First-principles data

TiSiC₂ [P6₃mc] was studied in DFT (PBEsol) (remark: doubtful), where its total (electronic + ionic) dielectric constant equals 24.1.

Cs₂Rb₂MgCd₃P₄ [Fmm2] was studied in DFT (PBEsol) (remark: doubtful), where its total (electronic + ionic) dielectric constant equals 14.7.